Computed values

## a regular Si-O bond near the interface of HfO2/SiO2 on Si(001), 1.7 Å into the amorphous SiO2 from interface 1, the upper (001) face of Si against SiO2, total charge 0, reaction: among the atoms of Si-O + H2, a step that breaks Hf-H and H-H and forms O-H and Si-H
r2SCAN + transition-state theory with a kT/h prefactor results
remark: one path at one site in one model; a more direct path may be much lower; not checked against measurements
log10 of the ZPE-corrected forward rate constant in s⁻¹ at 125 °C: -25.3
log10 of the ZPE-corrected forward rate constant in s⁻¹ at 400 °C: -9.4
log10 of the ZPE-corrected reverse rate constant in s⁻¹ at 125 °C: 2.4
log10 of the ZPE-corrected reverse rate constant in s⁻¹ at 400 °C: 6.9

## Si dangling bond bonded to two C atoms and one N atom near the interface between nitrided SiO2 and 4H-SiC(11-20), 0.6 Å into the 4H-SiC from interface 2, total charge 0, reaction: Si-H + HF → Si-F + H2
HSE06 + transition-state theory with a kT/h prefactor results
remark: one path at one site in one model; not checked against measurements
log10 of the ZPE-corrected forward rate constant in s⁻¹ at 125 °C: -3.2
log10 of the ZPE-corrected forward rate constant in s⁻¹ at 400 °C: 3.6
log10 of the ZPE-corrected reverse rate constant in s⁻¹ at 125 °C: -11.7
log10 of the ZPE-corrected reverse rate constant in s⁻¹ at 400 °C: -1.4

## threefold-coordinated Si atom bonded to two Si and one O, close to the SiO2/Si(001) interface, 1.2 Å into the Si from interface 1, total charge 0, reaction: Si• + NH3 → Si-NH2 + H
HSE06 + transition-state theory with a kT/h prefactor results
remark: one path at one site in one model; the released atom ends up bonded, not free; an end point may not be fully relaxed; more than one step, with one saddle converged; not checked against measurements
log10 of the ZPE-corrected forward rate constant in s⁻¹ at 125 °C: 8.0
log10 of the ZPE-corrected forward rate constant in s⁻¹ at 400 °C: 10.2

## near-interface Si dangling bond with three O back-bonds at SiO2/Si-strained Si0.75Ge0.25(110), 4.3 Å into the amorphous SiO2 from interface 2, total charge +1, reaction: Si-H + H on an anion → bare Si + H2
HSE06 + transition-state theory with a kT/h prefactor results
remark: one path at one site in one model; this method missed its lab check
log10 of the ZPE-corrected forward rate constant in s⁻¹ at 125 °C: 2.8
log10 of the ZPE-corrected forward rate constant in s⁻¹ at 400 °C: 7.1
log10 of the ZPE-corrected reverse rate constant in s⁻¹ at 125 °C: 11.0
log10 of the ZPE-corrected reverse rate constant in s⁻¹ at 400 °C: 12.0

## a regular Al-O bond near the interface of Al2O3 on Ge(001), 0.9 Å into the amorphous Al2O3 from interface 1, the upper (001) face of Ge against Al2O3, total charge 0, reaction: Al-O + H2 → Al-H + H-O
HISS + transition-state theory with a kT/h prefactor results
remark: one path at one site in one model; not checked against measurements
log10 of the ZPE-corrected forward rate constant in s⁻¹ at 125 °C: -16.3
log10 of the ZPE-corrected forward rate constant in s⁻¹ at 400 °C: -4.1

## 2Si+1Ga-backed N dangling-bond trap near Si3N4 on polar-face GaN, 1.3 Å into the amorphous Si3N4 from interface 1, the Ga face, (0001), of GaN against Si3N4, total charge +1, reaction: N-H + H on an anion → bare N + H2
r2SCAN + transition-state theory with a kT/h prefactor results
remark: one path at one site in one model; more than one step, with one saddle converged; a lower spin state wasn't relaxed; no saddle lies above both ends; not checked against measurements
log10 of the ZPE-corrected forward rate constant in s⁻¹ at 125 °C: -39.2
log10 of the ZPE-corrected forward rate constant in s⁻¹ at 400 °C: -17.7

## near-interfacial V_O in an amorphous HfO2/In2O3 bilayer, both layers amorphous, 1.0 Å into the amorphous HfO2 from interface 1, total charge +1, reaction: H in the O vacancy → the vacancy + H on a nearby anion
HISS + transition-state theory with a kT/h prefactor results
remark: one path at one site in one model; not checked against measurements
log10 of the ZPE-corrected forward rate constant in s⁻¹ at 125 °C: -9.2
log10 of the ZPE-corrected forward rate constant in s⁻¹ at 400 °C: 0.0
log10 of the ZPE-corrected reverse rate constant in s⁻¹ at 125 °C: -8.6
log10 of the ZPE-corrected reverse rate constant in s⁻¹ at 400 °C: 0.4

## near-interfacial V_O in an amorphous HfO2/InGa3Zn2O8 bilayer, both layers amorphous, 0.1 Å into the amorphous HfO2 from interface 2, total charge +2, reaction: H in the O vacancy + H on a nearby anion → the vacancy + H2
HSE06 + transition-state theory with a kT/h prefactor results
remark: one path at one site in one model; an end point may not be fully relaxed; the reactants have a lower arrangement; not checked against measurements
log10 of the ZPE-corrected forward rate constant in s⁻¹ at 125 °C: 8.1
log10 of the ZPE-corrected forward rate constant in s⁻¹ at 400 °C: 10.3

## host-network oxygen near the interface of a-InGaZn4O7 covered by a-Al2O3, 0.2 Å into the amorphous InGaZn4O7 from interface 2, total charge +1, reaction: O-H → H on another O, sought towards the channel's middle
r2SCAN + transition-state theory with a kT/h prefactor results
remark: one path at one site in one model; not checked against measurements
log10 of the ZPE-corrected forward rate constant in s⁻¹ at 125 °C: 5.7
log10 of the ZPE-corrected forward rate constant in s⁻¹ at 400 °C: 8.9
log10 of the ZPE-corrected reverse rate constant in s⁻¹ at 125 °C: 10.2
log10 of the ZPE-corrected reverse rate constant in s⁻¹ at 400 °C: 11.6

## a regular Hf-O bond near the interface of amorphous HfO2 on amorphous InGaZn4O7, 1.7 Å into the amorphous HfO2 from interface 2, total charge 0, reaction: among the atoms of Hf-O + HF, a step that breaks In-F, Zn-F, Hf-O, Hf-O and O-H and forms Zn-O, O-H, Hf-F and Hf-F
RPBE + transition-state theory with a kT/h prefactor results
remark: one path at one site in one model; a more direct path may be much lower; may include a change elsewhere in the stack; not checked against measurements
log10 of the ZPE-corrected forward rate constant in s⁻¹ at 125 °C: -9.8
log10 of the ZPE-corrected forward rate constant in s⁻¹ at 400 °C: -0.3
log10 of the ZPE-corrected reverse rate constant in s⁻¹ at 125 °C: 4.4
log10 of the ZPE-corrected reverse rate constant in s⁻¹ at 400 °C: 8.1

## a Si dangling bond (backed by three Si) near the interface of HfO2 on Si(001), 0.7 Å into the Si from interface 2, the lower (001) face of Si against HfO2, total charge +1, reaction: Si-H → bare Si + H in a nearby bond
HSE06 + transition-state theory with a kT/h prefactor results
remark: one path at one site in one model; a carrier stays in the bands, so the reacting atoms have another charge; this method missed its lab check
log10 of the ZPE-corrected forward rate constant in s⁻¹ at 125 °C: -11.0
log10 of the ZPE-corrected forward rate constant in s⁻¹ at 400 °C: -1.0

## normal Zn-O bond near the interface of a-SiO2 on a-InGaZnO4, 0.6 Å into the amorphous SiO2 from interface 1, total charge 0, reaction: Zn-O + HCl → Zn-Cl + H-O
r2SCAN+rVV10 + transition-state theory with a kT/h prefactor results
remark: one path at one site in one model; not checked against measurements
log10 of the ZPE-corrected forward rate constant in s⁻¹ at 125 °C: -19.7
log10 of the ZPE-corrected forward rate constant in s⁻¹ at 400 °C: -6.1
log10 of the ZPE-corrected reverse rate constant in s⁻¹ at 125 °C: 8.6
log10 of the ZPE-corrected reverse rate constant in s⁻¹ at 400 °C: 10.6

## N3≡Ga• dangling bond near the SiO2/GaN polar-face interfaces, 0.7 Å into the GaN from interface 1, the Ga face, (0001), of GaN against SiO2, total charge 0, reaction: Ga• + H2 → Ga-H + H
r2SCAN + transition-state theory with a kT/h prefactor results
remark: one path at one site in one model; the released atom ends up bonded, not free; not checked against measurements
log10 of the ZPE-corrected forward rate constant in s⁻¹ at 125 °C: 3.9
log10 of the ZPE-corrected forward rate constant in s⁻¹ at 400 °C: 7.8

## near-interfacial V_O in an amorphous Al2O3/InGa3Zn2O8 bilayer, both layers amorphous, 2.0 Å into the amorphous Al2O3 from interface 1, total charge +1, reaction: H in the O vacancy → the vacancy + H on a nearby anion
HSE06 + transition-state theory with a kT/h prefactor results
remark: one path at one site in one model; not checked against measurements
log10 of the ZPE-corrected forward rate constant in s⁻¹ at 125 °C: -16.5
log10 of the ZPE-corrected forward rate constant in s⁻¹ at 400 °C: -4.2

## near-interfacial V_O in an amorphous HfO2/Al2O3 bilayer, both layers amorphous, 0.1 Å into the amorphous Al2O3 from interface 1, total charge 0, reaction: the O vacancy + H2 → 2 H on its cations
HISS + transition-state theory with a kT/h prefactor results
remark: one path at one site in one model; more than one step, with one saddle converged; a lower spin state wasn't relaxed; not checked against measurements
log10 of the ZPE-corrected forward rate constant in s⁻¹ at 125 °C: -0.5
log10 of the ZPE-corrected forward rate constant in s⁻¹ at 400 °C: 5.2
log10 of the ZPE-corrected reverse rate constant in s⁻¹ at 125 °C: -17.7
log10 of the ZPE-corrected reverse rate constant in s⁻¹ at 400 °C: -5.0

## an O vacancy near the interface of amorphous Al2O3 on amorphous InGaZnO4, 5.1 Å into the amorphous Al2O3 from interface 2, total charge 0, reaction: the O vacancy + H2 → 2 H on its cations
r2SCAN + transition-state theory with a kT/h prefactor results
remark: one path at one site in one model; not checked against measurements
log10 of the ZPE-corrected forward rate constant in s⁻¹ at 125 °C: 6.5
log10 of the ZPE-corrected forward rate constant in s⁻¹ at 400 °C: 9.4
log10 of the ZPE-corrected reverse rate constant in s⁻¹ at 125 °C: -7.0
log10 of the ZPE-corrected reverse rate constant in s⁻¹ at 400 °C: 1.3